We ran optB88-vdW//rev-vdW-DF2 on the loss of one H atom from adsorbed RuH(PF3)4 to the Ru(0001) surface, leaving Ru(PF3)4* and H* (remark: the same calculation in rev-vdW-DF2 missed its lab check; a bond is so stretched that an adsorbate may be little more than its pieces; the barrier may be too low, as DFT didn't follow the whole path) and found that its forward barrier E_a,fwd, referenced to the adsorbed reactant is 0.43 eV.